With GGA-PBEsol, we obtain for ZrMo₇Si₈ (Pmmm) an E_f of -0.2 eV per atom.
Calculations on In₄P₂AsSb (P4̄m2) with PBE+D3(BJ) (remark: without LO-TO splitting) yield a highest-frequency Γ mode without LO–TO splitting of 305 cm⁻¹.
Calculations on SnPb2S3 (Immm) (+1.5% biaxial strain in the (001) plane) with PET-MAD-S 1.6 (machine-learned potential) yield a frequency of the lowest Γ-point optical mode (negative values denote imaginary frequencies) of -126.7 cm⁻¹.
Calculations on ordered In₀.₅Al₀.₅N (P3m1) (at 6 GPa) with GGA-PBEsol yield a frequency of the lowest Γ-point optical mode (negative values denote imaginary frequencies) of 137.8 cm⁻¹.
With rVV10, we obtain for Ca₂Bi₂Te₅ (P3̄m1) (remark: without LO-TO splitting) a highest-frequency Γ mode without LO–TO splitting of 189 cm⁻¹.
With GGA-PBEsol, we obtain for Cd₄SSeTe₂ (Pm) a frequency of the lowest Γ-point optical mode (negative values denote imaginary frequencies) of 24.05 cm⁻¹.
With PBE+rVV10L, we obtain for ordered ZrS₁.₅Te₀.₅ (P3m1) (+1.5% biaxial strain in the (0001) plane) a mean density of states in a window of roughly ±0.2 eV centred on E_F of 0.486 states/eV per atom.
With GGA-PBEsol, we obtain for Sc2In (P63/mmc) a mean density of states in a window of roughly ±0.2 eV centred on E_F of 1.354 states/eV per atom.
Calculations on Ge3Si5 (Cmm2) (+1.6% uniaxial strain along [010]) with AM05 yield a frequency of the lowest Γ-point optical mode (negative values denote imaginary frequencies) of 88.46 cm⁻¹.
Calculations on HfZrSi₈C₁₀ (Cm) with GGA-PBE yield a crystallographic density D_x of 4.429 g/cm3, a mean NN distance of 1.918 Å, a lattice parameter a of 5.473 Å, a lattice constant b of 16.29 Å, a cell parameter along the c axis of 5.473 Å and an interaxial angle β in the conventional cell of 109.2 °.
Calculations on wurtzite gallium antimonide (-0.5% uniaxial strain along [0001]) with GGA-PBE yield a lattice parameter a of 4.384 Å, a cell parameter along the c axis of 7.184 Å, a crystallographic density D_x of 5.317 g/cm3, a mean NN distance of 2.687 Å, a shortest bond length from Ga to its first coordination sphere of 2.687 Å and a d_max from Ga to its first coordination shell of 2.692 Å. Measurements on unstrained GaSb (F-43m) find a density of 5.61 g/cm³ (300 K).
Calculations on BaSrTi₂O₆ (BST50) (P4/mmm) (at 1.5 GPa) with PBEsol+U yield a cell volume per atom of 12 Å3/atom.